Simulation summary

| Formula | Symmetry | Functional | Result |
|---|---|---|---|
| NiPdCu₃ | P1̄, #2 | DFT-r2SCAN | electrons per atom (filled shells, Ni 3d) 8.9; band centre from the Fermi level (filled shells, Ni 3d) -1.36 eV; electrons per atom (filled shells, Pd 4d) 9.5; band centre from the Fermi level (filled shells, Pd 4d) -3.05 eV; electrons per atom (filled shells, Cu 3d) 9.8; band centre from the Fermi level (filled shells, Cu 3d) -2.67 eV |
| YRh₂Al₉ | I4₁/amd, #141 | DFT-r2SCAN | electrons per atom (filled shells, Y 4d) 2.1; band centre from the Fermi level (filled shells, Y 4d) -2.53 eV; electrons per atom (filled shells, Rh 4d) 8.5; band centre from the Fermi level (filled shells, Rh 4d) -3.62 eV; electrons per atom (filled shells, Al 3p) 2.2; band centre from the Fermi level (filled shells, Al 3p) -4.36 eV |
| LaCu₁₁Ga | C2/m, #12 | DFT-r2SCAN | electrons per atom (filled shells, La 5d) 2.5; band centre from the Fermi level (filled shells, La 5d) -2.96 eV; electrons per atom (filled shells, La 4f) 0.2; band centre from the Fermi level (filled shells, La 4f) -2.34 eV; electrons per atom (filled shells, Cu 3d) 9.8; band centre from the Fermi level (filled shells, Cu 3d) -3.17 eV |
| Rb₂HgNpBr₆ | R3, #146 | r2SCAN+U | electrons per atom (filled shells, Rb 4p) 6.0; band centre from the valence band top (filled shells, Rb 4p) -10.03 eV; electrons per atom (filled shells, Hg 5d) 10; band centre from the valence band top (filled shells, Hg 5d) -4.00 eV; electrons per atom (filled shells, Np 6d) 2.2; electrons per atom (filled shells, Np 5f) 3.8 |